* amorphous SiO2 with 4.1 OH per nm², carrying the product of O-H* + MoO2Br2 → O-MoO2Br* + HBr, reaction MoO2Br* + H2 → MoHO2* + HBr, 1.45 nm² cell: optB88-vdW//r2SCAN+rVV10 (remark: not checked against measurements; one patch of a glass that a learned potential made; the reference surface relaxed to a lower form; the slab has a lower form) reaction energy to the adsorbed products, relative to the separated reactants 1.12 eV, E(separated products) − E(separated reactants) 1.44 eV, gaseous product desorption energy 0.32 eV
* Al-doped stepped Mo(321) (one dopant atom on the Mo site 2.3 Å below the surface): r2SCAN+rVV10 on rescaled rev-vdW-DF2 geometries (remark: the same calculation in rev-vdW-DF2 missed its lab check on pure metals) energy to replace one molybdenum atom with aluminum using the elemental solids as reservoirs -0.52 eV, segregation energy relative to the equivalent site 4.0 Å below the surface (negative if this site is favored) 0.04 eV
* the 180° domain wall on (11-20) in wurtzite MgS, the armchair inversion boundary: HSE06 on r2SCAN+rVV10 geometries (remark: not checked against measurements; small changes of the gap are unreliable) theoretical band gap (of a single domain, on the supercell's k-mesh) 4.52 eV, theoretical band gap (with the walls, on the supercell's k-mesh) 4.46 eV, upward shift of the valence band top from its single-domain position 0.08 eV, ΔE_CBM (vs. single domain) 0.02 eV
* hydroxylated (0001) surface of α-Al2O3 with a bridging OH density of 15.3 nm⁻², Si atom (in C4H12NSi; bonded to 2 H and N, and to O of the surface) of the adsorbed product of the step O-H* + SiH2(NEt2)2 → O-SiH2(NEt2)* + HNEt2, θ = 0.73 nm⁻²: PBEsol ΔSCF on r2SCAN+rVV10 geometries (remark: not checked against measurements; the product may have lower forms) core-level Si 2p3/2 binding-energy shift (relative to Si bonded to 2 H and 2 N in gaseous SiH2(NEt2)2) -0.63 eV
* amorphous InGaZnO4 quenched at 270 K/ps, Zn atom (bonded to 4 O; 3.93 Å from the defect) at an O vacancy holding two H (charge +2; as one H on metal and a hydroxyl; the missing O was bonded to 2 In and 1 Ga; nearest metals Ga at 1.8 Å, In at 2.4 Å, Zn at 2.9 Å, In at 3.0 Å and In at 3.7 Å): HSE06 on r2SCAN geometries (remark: such values missed their lab check; a learned potential made the glass) C_Q(⁶⁷Zn) 19.9 MHz
* the 180° domain wall on (21-30) in wurtzite AlN, an IDB* with a kink every 2½ cells, whose step moves those kinks, at +4% biaxial strain across the polar axis: HSE06 on r2SCAN+rVV10 geometries (remark: not checked against measurements) domain wall energy 228.8 mJ/m², energy barrier for domain-wall motion by one step, per unit area 126.7 mJ/m²
* β-Si3N4(0001) with 6.0 NH2 and 6.0 NH per nm², band of the Hf-N stretch of NH2 bonded to Hf (mixed with the rock of NH2 bonded to Hf and Si; motion of the slab's own bonds; one mode per cell) at the reacting site after the step N-HfCl3* + NH3 → N-HfCl2(NH2)* + HCl (earlier: HfCl4 binds at N-H and loses Cl as HCl), 1.5 nm² cell: rev-vdW-DF2 (remark: not checked against measurements; the product may have lower forms; less sure, as it couples to atoms that were held) IR intensity per cell with the field normal to the surface 0.1 km/mol
* sphalerite (zinc(II) sulfide), Ge replacing Zn (Ge_Zn), most stable configuration of each charge state: DD-r2SCAN (remark: not checked against measurements) charge-state transition level (0/+) referenced to the VBM 1.94 eV, dε(+1/0)/dP, referenced to the VBM 26 meV/GPa, pressure dependence of the (+1/0) level depth below E_C, d(E_C − E_T)/dP 36 meV/GPa
* shandite-type Ni3In2S2, structure optimized with r2SCAN: r2SCAN Sharvin conductance per unit area through the (0001) plane 0.278 ×10¹⁵ S/m², Sharvin conductance per unit area through the (10-10) plane 0.425 ×10¹⁵ S/m², Sharvin conductance per unit area through the (11-20) plane 0.432 ×10¹⁵ S/m², Sharvin conductance per unit area through the (10-11) plane 0.419 ×10¹⁵ S/m²
* tetragonal barium titanium oxide, interstitial Cr (Cr_i): HSE06 (remark: the perfect host is probably unstable at 0 K; a lower state may be missing; less sure for a partly filled d or f shell; a charge may not be stable; the host's gap is unsure; this method missed its lab check) charge-state transition level (4+/5+) referenced to the VBM 0.34 eV, charge-state transition level (4+/5+) under the CBM 3.02 eV, charge-state transition level (3+/4+) referenced to the VBM 0.35 eV, charge-state transition level (3+/4+) under the CBM 3.02 eV
* gas-phase dissociative ionization e⁻ + SnCl2(OtBu) → SnCl(OtBu) + Cl⁺ + 2 e⁻: PBE0-D3(BJ)//ωB97X-D3(BJ) (remark: not checked against measurements) 0 K thermochemical threshold energy 14.91 eV
* CH3C adsorbed on the Si-terminated Mo5Si3(110) surface: rev-vdW-DF2 (remark: this method missed its lab check) formation energy ΔE_f with respect to gaseous CH4 and H2 1.36 eV
* ruthenium monoaluminide [Pm-3m], step running along the [1-10] direction on the (110) facet, single-height step on vicinal (2 2 -1) with 6.0 Å wide terraces, no reconstruction, PBEsol lowest-energy edge at midpoint chemical potentials, minimum coordination number 7 at Al, 0.5 extra Al atoms per repeat unit with respect to the bulk and terraces: RPBE on rescaled PBEsol geometries (remark: the same calculation in r2SCAN+rVV10 missed its lab check) step energy per repeat unit at the midpoint of the pure-element chemical potential limits 201 meV, step line energy at the midpoint of the chemical potential range bounded by the pure elements 47.1 meV/Å, step formation energy per period in the Ru-rich limit (μ_Ru of pure Ru) 516 meV, step formation energy per period in the Al-rich limit (μ_Al of pure Al) -113 meV
* second TS in the Ga-O bond-breaking reaction of the Ga2O3 model cluster Ga(OH)F(H2O)-OGa(OH)2(H2O) with HF2⁻(aq), 3 further explicit waters, etchant at 1 mol/L, a path on which the metal first binds the new group; at this point: Ga-F forms: B3LYP-D4/C-PCM Ga-O bond distance (bond to the leaving group) 1.936 Å, imag. freq. (abs. value) 107 cm-1, Ga-F distance (forming bond) 2.622 Å, entering group–reaction centre–leaving group angle 66 degrees
* aqueous conversion of [Pb(H2O)6]²⁺ (distorted pentagonal pyramidal, singlet) to [Pb(H2O)5]²⁺ (square pyramidal, singlet), any H2O consumed or released counted as liquid water: r2SCAN-D4/SMD//B3LYP-D4 with no outer waters (remark: not checked against measurements) ΔG° at 25 °C -2.1 kJ/mol
* free pair of neutral zirconium and barium atoms, zero of energy at infinitely separated atoms, lowest electronic state obtained: scalar-relativistic PBE0 (remark: not checked against measurements) interatomic potential energy U(r) at r = 0.8 Å 636.8 eV, interatomic potential energy U(r) at r = 0.9 Å 410.5 eV, interatomic potential energy U(r) at r = 1 Å 273.8 eV, interatomic potential energy U(r) at r = 1.1 Å 185.2 eV, interatomic potential energy U(r) at r = 1.2 Å 125.8 eV, interatomic potential energy U(r) at r = 1.3 Å 86.02 eV
* conversion of [VOF2(H2O)3] to [VOF3(H2O)]⁻ in water by uptake of one F⁻ ion and loss of 2 H2O: PBE0-D3(BJ)/SMD//B3LYP-D4 with 12 explicit outer waters (remark: the same calculation in ωB97M-V/SMD missed its lab check; the method's mean absolute error on like measurements is 2.2 log units) log10 K_assoc at T = 25 °C 2.7
* substitutional Na on the Ru site in amorphous Ru37Ta37N26, avg. over sites: r2SCAN (remark: a learned potential made the glass) Na Bader charge 0.74 e, atoms-in-molecules (AIM) volume of Na 6.8 Å³, μ(Na) 0.0 μB, shortest Na–X distance (X = any atom) 2.44 Å
* aqueous cleavage of the Si-N bond of Si(NH2)3-NH2 (a cluster model of silicon nitride) by H2O2 (keeping its O-O bond), associative attack at 1 molar etchant, with 3 more water molecules included explicitly: DLPNO-CCSD(T)/CBS//B3LYP-D4 plus ωB97M-V/SMD solvation (remark: this method missed its lab check) Gibbs free energy of association of the separated reactants into the reactant complex at 25 °C 14.1 kJ/mol, Gibbs free energy change at 25 °C from the separated reactants to transition state 1 (Si-O bond-forming step) 58.9 kJ/mol, Gibbs free energy of the intermediate (adduct) relative to the separated reactants at 25 °C -3.8 kJ/mol, ΔG of TS2 vs. separated reactants (Si–N cleavage, 25 °C) 13.6 kJ/mol, relative Gibbs energy of the post-reaction complex (25 °C, separated reactants as zero) -47.8 kJ/mol
* gas-phase dissociation Si(NHMe) → Si + NHMe: ωB97M-V//ωB97X-D3(BJ) (remark: not checked against measurements) bond cleavage energy at 0 K 4.19 eV
* borophosphosilicate glass (Si28B6P4O75, B:P:Si = 3:2:14), reaction P-O + H2 → P-H + H-O of one molecule with one P-O bond, at one 1.56 Å bond between the attacked P (bonded to 4 O) and the leaving O (bonded to 1 P and 1 Si, bond angle 152°), selected for its low transition state: rev-vdW-DF2 on r2SCAN+rVV10 geometries (remark: barely checked against measurements; the glass is a bond-switching model; other bonds change too; probably about 0.2 eV too low, to judge by coupled cluster on molecules; the highest of 3 saddles; the H passes by way of another atom; a higher saddle may lie on the way) reaction barrier measured from the free molecule and the empty glass 1.64 eV, E_a (from the molecule's lowest state next to the bond) 1.27 eV
* clean Ru(0001), reaction Ru(tmm)(CO)3 → Ru(tmm)(CO)2* + CO* (Ru(tmm)(CO)3 = tricarbonyl(trimethylenemethane)ruthenium) at a full inhibitor layer of hexanethiol (bound by HexSH → C6H13S* + ½ H2; 5.7 per nm²), less one molecule per cell,, at a gas pressure of 10 Pa, in a 1.57 nm² simulation cell: transition-state theory on rev-vdW-DF2//r2SCAN+rVV10 (remark: not checked against measurements; from a constrained structure, not a true saddle; the inhibitors move aside, over an unknown barrier; the top may be a constrained point on the way into the layer; with estimated vibrations) Arrhenius activation energy E_a with the adsorbed state as initial state, T = 250 °C 1.36 eV, log k (base 10, k in s⁻¹) for the surface reaction from the adsorbed state at 250 °C -0.3, log10 k_r (reverse reaction, k_r in s⁻¹) at 250 °C -3.0, log10 of the reactive sticking coefficient at 250 °C -14.1
* H-capped silicon (100)-(2×1) surface, one H on each atom of the dimers, reaction Si-H* + HfCp(OMe)3 → Si-Hf(C5H5)(OMe)2* + MeOH (HfCp(OMe)3 = (cyclopentadienyl)trimethoxohafnium), simulation cell cross-section 1.18 nm²: optB88-vdW//r2SCAN+rVV10 (remark: r2SCAN+rVV10 missed its lab check on barriers) reaction barrier from the adsorbed state 1.22 eV, transition-state energy relative to the separated reactants 0.50 eV
* surface-bound SiBr2 on silicon-terminated C54-TiSi2(111): detailed balance with unit sticking on r2SCAN+rVV10//rev-vdW-DF2 (remark: the same calculation in rev-vdW-DF2 missed its lab check on binding energies; some starts fell apart, so it may be short-lived) base-10 logarithm of the desorption rate constant in s⁻¹ at 200 °C -6.3, base-10 logarithm of the desorption rate constant in s⁻¹ at 300 °C -2.3, base-10 logarithm of the desorption rate constant in s⁻¹ at 400 °C 0.5